DFT results

Al₅BN₃As₃ (space group Cm, #8) (at 3 gigapascals) was studied in DFT (r2SCAN), where its calculated density equals 4.004 g/cm³, its avg. NN distance r_NN equals 1.967 Å and its avg. NN distance at the As site (4 neighbors) equals 2.501 Å.
Within DFT (PBE), MgZn₅S₆ (magnesium zinc sulfide) (space group P3m1, #156) is found to have a calculated density of 3.646 g/cm³, an avg. NN distance r_NN of 2.363 Å, a cell length a of 3.876 Å, a unit-cell edge length c of 19.03 Å and an avg. NN distance at the Mg site (4 neighbors) of 2.424 Å.
ScMoGa₂ intermetallic (space group Pmm2, #25) was studied in DFT (PBEsol), where its calculated density equals 6.965 g/cm³, its avg. NN distance r_NN equals 2.762 Å, its cell length a equals 2.853 Å, its lattice constant b equals 4.487 Å, its unit-cell edge length c equals 5.221 Å and its avg. NN distance at the Mo site (12 neighbors) equals 2.849 Å.
GaAl (space group Pm-3m) was studied in DFT (PBE), where its calculated density equals 4.497 g/cm³, its avg. NN distance r_NN equals 2.852 Å, its cell length a equals 3.293 Å and its shortest Ga nearest-neighbor distance equals 2.852 Å.